Simulation summary

DFT-r2SCAN predicts that Ge_Y-Ge_Y in cubic yttrium(III) oxide (#206) (q = 0, sites: Y (6 O at 2.25–2.33 Å) and Y (6 O at 2.28 Å)) has a mean QTAIM charge q(O) of 2 atoms 1.6 Å from the centre of the defect of -1.38 e, a Bader charge on a single O atom at 2.5 Å from the defect centre of -1.41 e, a Bader charge on a single O atom at 2.7 Å from the defect centre of -1.39 e, a Bader charge on a single Y atom at 2.8 Å from the defect centre of 2.20 e, a Bader charge on a single O atom at 3.0 Å from the defect centre of -1.43 e and a Bader charge on a single O atom at 3.2 Å from the defect centre of -1.43 e.

DFT-r2SCAN predicts that Sn_Hf-Ti_Hf in monoclinic hafnium dioxide (defect charge of 0) has a Bader charge on a single O atom at 1.2 Å from the defect centre of -1.24 e, a Bader charge on a single O atom at 1.3 Å from the defect centre of -1.24 e, a Bader charge on a single O atom at 2.4 Å from the defect centre of -1.22 e, a mean QTAIM charge q(O) of 2 atoms 2.6 Å from the centre of the defect of -1.31 e, a Bader charge on a single O atom at 2.7 Å from the defect centre of -1.33 e and a Bader charge on a single O atom at 3.0 Å from the defect centre of -1.31 e.